CrSe2 (P-3m1) by r²SCAN+rVV10 => minimum plasma frequency over all directions 3.24 eV, intraband plasma frequency maximised over crystal directions 4.28 eV, intraband plasma frequency for a-axis polarisation 4.28 eV, ωp,b 4.28 eV, c-axis plasma frequency 3.24 eV, √⟨v_F²⟩ 4.97 10⁵ m/s
MgSi (P21/m) by DFT (r2SCAN) => minimum plasma frequency over all directions 2.19 eV, intraband plasma frequency maximised over crystal directions 3.62 eV, intraband plasma frequency for a-axis polarisation 3.36 eV, ωp,b 3.62 eV, c-axis plasma frequency 2.20 eV, √⟨v_F²⟩ 5.78 10⁵ m/s
FeGe2 (I4/mcm) by DFT (r2SCAN) => minimum plasma frequency over all directions 2.19 eV, intraband plasma frequency maximised over crystal directions 2.30 eV, intraband plasma frequency for a-axis polarisation 2.30 eV, ωp,b 2.30 eV, c-axis plasma frequency 2.19 eV, √⟨v_F²⟩ 4.43 10⁵ m/s
cementite-type Co3C by DFT (r2SCAN) => minimum plasma frequency over all directions 3.20 eV, intraband plasma frequency maximised over crystal directions 3.46 eV, intraband plasma frequency for a-axis polarisation 3.27 eV, ωp,b 3.46 eV, c-axis plasma frequency 3.20 eV, √⟨v_F²⟩ 2.14 10⁵ m/s